- Li2Mg3Si2 (P2/m, No. 10): r2SCAN E_form -0.24 eV/atom